DFT results

1. Y3BiTe2 (#12): r2SCAN a-axis length 7.618 angstrom, lattice constant b 13.18 angstrom, c lattice constant 4.406 angstrom, crystallographic density D_x 6.726 g/cm3, mean nearest-neighbor separation 3.105 angstrom, angle between the a and c axes of the conventional cell 125.3 degrees